First-principles data

crystal, symmetry, case, functional, remark, result
alpha-aluminium oxide, R-3c, "Zr_Al, charge -1, spin 1, about C3 symmetry, nucleus: Al with 6 O at 1.82 to 2.01 Å, 3.45 Å from the atom with the most spin, mean of 3 alike", DD-PBE0 on HSE06 geometries, -, ²⁷Al quadrupolar coupling constant -8.19 MHz; ∫(ρ↑ − ρ↓) dV over the atom's Voronoi cell 0.004 electrons
wurtzite aluminum nitride, -, "H_i–Vac_N, charge +1, spin 1/2, about C1 symmetry, nucleus: Al with 1 H at 1.79 Å and 3 N at 1.84 to 1.85 Å, 3.43 Å from the atom with the most spin", DFT-HSE06, this charge is never the stable one, ²⁷Al quadrupolar coupling constant 19.5 MHz; asymmetry parameter η 0.18; ∫(ρ↑ − ρ↓) dV over the atom's Voronoi cell 0.017 electrons; N_s↑ − N_s↓ in the atom's PAW sphere 0.003 electrons; PAW-sphere p spin population of the atom 0.008 electrons; d-projected spin magnetization within the atom's PAW sphere 0.005 electrons